Simulation summary

r2SCAN meta-GGA gives Hf-Si-Al-O glass (cation ratio Hf:Si:Al = 54:36:10) (remark: a learned potential made the glass) an ε(0) of 10.947.
r2SCAN meta-GGA predicts that Sn-In-Si-O glass (cation ratio Sn:In:Si = 40:36:24) (remark: a learned potential made the glass) has an ε(0) of 14.228.